Computed values

| Crystal | Symmetry | Case | Functional | Remark | Result |
|---|---|---|---|---|---|
| ordered Hf₂.₅Zr₁.₅N | C2/c | neutral Zr-site vacancy (13-fold site), 40-atom simulation cell, with respect to the elemental phases | DFT-PBEsol | - | formation energy E_f 2.88 eV |
| Bi₂Te₂Se | P2₁/m | (010) surface, d_slab = 4.3 Å | TM | doubtful: it includes the strain energy of another functional's geometry | surface formation energy 0.26 J/m² |
| AgCd₃Pt | Cm | - | hybrid DFT (HSE06) | - | mean atomic volume 18.6 Å3/atom |
| YFe2GeP | I4mm | (100) surface, 3.9 Å film | PBEsol+SOC | - | DOS within ~0.2 eV of E_F 0.705 states/eV per atom; highest spin magnetic moment among all atomic sites 1.250 μB; maximum absolute site-resolved orbital moment m_orb 0.042 μB |
| akimotoite (magnesium metasilicate) | - | Rh dopant on a Mg site, 1 in every 14 substituted | AK13 | doubtful: differences from other cells or methods may come from unequal k-meshes, smearings or other settings | highest spin magnetic moment among all atomic sites 0.842 μB |
| Ba3SrAg | Pm-3m | - | DFT (LDA) | doubtful: it includes the strain energy of another functional's geometry | enthalpy of formation 0.01 eV atom⁻¹ |
| ordered Hf₁.₅Ti₀.₅Pd | P4mm | (110) surface, d_slab = 4.6 Å | r2SCAN+SOC | doubtful: it includes the strain energy of another functional's geometry | surface formation energy 1.94 J/m² |
| ZnFeLa₂O₆ | R-3 | - | hybrid DFT (HSE06) | doubtful: the cell's symmetry or starting geometry may have kept it from a lower structure | DOS within ~0.4 eV of E_F 0.118 states/eV per atom; spin polarisation in the vicinity of the Fermi level 100 % |
| Nb₂ScSi₂ | P4/mbm | (100) surface, d_slab = 17.1 Å | HISS | doubtful: it includes the strain energy of another functional's geometry | surface formation energy 2.90 J/m² |
| Sc4TiAl3 | P4/mmm | neutral Ti vacancy, 32-atom cell | hybrid DFT (HSE06) | - | DOS within ~0.4 eV of E_F 0.387 states/eV per atom; spin polarisation in the vicinity of the Fermi level -4.16 %; total magnetic moment per cell 9.614 μB; highest spin magnetic moment among all atomic sites 1.925 μB |
| Sn₄TiS₅Se₅ | Cm | ultrathin sheet, 2 monolayers | r2SCAN+D3(BJ) | - | mean nearest-neighbour distance 2.567 Å; thickness between the outermost atoms 9.360 Å; mean interlayer distance 6.086 Å |
| Al₅CuNi₂ | P2 | - | DFT (r2SCAN) | - | mean atomic volume 13.1 Å3/atom |